{"formula": "orthorhombic Ti₂Pd₃", "sg": "#63", "case": "Ag replacing Pd (next to 4 Pd and 8 Ti), 16.7% Ag", "xc": "r²SCAN", "density of states within about 0.4 eV of the Fermi level [states/eV per atom]": 0.769}
{"formula": "B2 nickel monoaluminide", "case": "neutral Al on the Ni site, 32-atom cell", "xc": "LDA", "density of states within about 0.4 eV of the Fermi level [states/eV per atom]": 0.367}